Simulation summary

Compound	Case	Theory	Remark	Bader effective charge of nitrogen in the ground state [e]	Bader charge on core-ionised N, counting the hole's positive charge [e]	Adsorbate's uptake of Bader electrons in response to core ionisation (overstates the charge transfer)
adsorbate-free Rh (111) facet	N atom (in C2H6N; bonded to 2 C, and to 2 Rh of the surface) of the adsorbed product of the step SiMe3* → SiMe2* + Me* (earlier: SiMe3(NMe2) dissociates at its bond to NMe2), coverage 1.01 per nm²	r²SCAN on r²SCAN+rVV10 geometries	the product may have lower forms	-1.00	-1.10	0.78